First-principles data

Within r2SCAN+U, Y2AlMoO6 (P21/c) is found to have a calculated density of 5.83 g/cm³ and a decomposition energy (negative if stable) of 15 meV/atom.

Within Boltzmann equation in PET-MAD, on a structure that the potential relaxed and DFT didn't, LaTiSbO6 (P312) (temperature: 300) is found to have a relative weight of the Wigner coherence term in κ_lat at room temperature (BTE with an ML interatomic potential) of 4.64 %, a proportion of heat-carrying phonon scattering due to 4-phonon interactions at room temperature (Peierls-Boltzmann equation, machine-learning force field) of 5.1 %, a phonon mean free path at 50% cumulative lattice thermal conductivity at room temperature (BTE, machine-learning potential) of 23.8 nm, a lattice contribution to the a-axis thermal conductivity at room temperature (MLFF + BTE) of 5.78 W/(m·K), a κ_ph,b (300 K, MLIP + BTE) of 5.78 W/(m·K) and a lattice contribution to the c-axis thermal conductivity at room temperature from Boltzmann transport theory with a machine learning potential (MLP) of 4.81 W/(m·K).